PET-OMAD-S (machine-learned potential) predicts that RuO2 (P42/mnm) (-1% biaxial strain in the (001) plane) has an energy relative to the unstrained cell of 2.700 meV/atom and a mean in-plane stress, positive in tension of -4.276 GPa.
PET-MAD-S 1.6+D3(BJ) (machine-learned potential) predicts that demicheleite-(Cl) (BiSCl) (+2% uniaxial strain along [010]) has an energy relative to the unstrained cell of 1.691 meV/atom and a uniaxial stress, positive in tension of 1.069 GPa.
GFN1-xTB (tight binding) predicts that Ru9Rh (P-6m2) (+2.4% biaxial strain in the (0001) plane, other dimensions held) has an energy relative to the unstrained cell of 23.98 meV/atom and a mean in-plane stress, positive in tension of 10.04 GPa.
MACE-MPA-0 (machine-learned potential) predicts that C1 In2 K1 Sb1 (P4mm, #99) (-1.5% biaxial strain in the (001) plane) has an energy relative to the unstrained cell of 2.232 meV/atom and a mean in-plane stress, positive in tension of -0.817 GPa.
PBEsol predicts that HgZnSSe (P3m1) (-0.5% biaxial strain in the (11-20) plane) has an energy relative to the unstrained cell of 0.379 meV/atom and a mean in-plane stress, positive in tension of -0.455 GPa.
PBE+rVV10L predicts that 2H-WTe2 (-1.5% biaxial strain in the (0001) plane) has an energy relative to the unstrained cell of 5.659 meV/atom and a mean in-plane stress, positive in tension of -2.417 GPa.
GFN1-xTB (tight binding) gives Ir1 Ni3 Si8 (R-3m, #166) (-1.2% biaxial strain in the (0001) plane) an energy relative to the unstrained cell of 1.734 meV/atom and a mean in-plane stress, positive in tension of -1.371 GPa.
PBEsol gives Hf1 O5 W1 (Pmn21, #31) (-1.5% uniaxial strain along [100], other dimensions held) an energy relative to the unstrained cell of 3.666 meV/atom and a uniaxial stress, positive in tension of -5.195 GPa.
MACE-MPA-0 (machine-learned potential) gives O4 Ta1 Ti1 (P-421m, #113) (-0.75% biaxial strain in the (001) plane) an energy relative to the unstrained cell of 1.146 meV/atom and a mean in-plane stress, positive in tension of -2.154 GPa.
PBEsol gives CdZnSSe (Pmm2) (+2% biaxial strain in the (010) plane, other dimensions held) an energy relative to the unstrained cell of 7.684 meV/atom and a mean in-plane stress, positive in tension of 2.688 GPa.
PET-OMat-S (machine-learned potential) gives Fe2 Pt1 Ru1 (P4/mmm, #123) (+1% biaxial strain in the (001) plane) an energy relative to the unstrained cell of 1.440 meV/atom and a mean in-plane stress, positive in tension of 1.721 GPa.
PET-OMAD-S+D3(BJ) (machine-learned potential) predicts that Al4 B3 P7 (Cm, #8) (+1% biaxial strain in the (001) plane, other dimensions held) has an energy relative to the unstrained cell of 2.548 meV/atom and a mean in-plane stress, positive in tension of 2.509 GPa.
LDA predicts that Ge2Bi2Te5 (R3m) (+1.5% biaxial strain in the (0001) plane) has an energy relative to the unstrained cell of 3.412 meV/atom and a mean in-plane stress, positive in tension of 1.179 GPa.
PBE gives Ba1 Hf2 O6 Sr1 (P4/mmm, #123) (-0.8% biaxial strain in the (001) plane) an energy relative to the unstrained cell of 2.377 meV/atom and a mean in-plane stress, positive in tension of -3.090 GPa.
PET-MAD-S 1.6 (machine-learned potential) predicts that Ba2 Bi1 O6 Ta1 (Pmm2, #25) (+1% uniaxial strain along [001]) has an energy relative to the unstrained cell of 0.426 meV/atom and a uniaxial stress, positive in tension of 0.099 GPa.
r2SCAN predicts that Ge1 O4 Zr1 (I-4m2, #119) (+1.5% biaxial strain in the (110) plane) has an energy relative to the unstrained cell of 3.653 meV/atom and a mean in-plane stress, positive in tension of 3.416 GPa.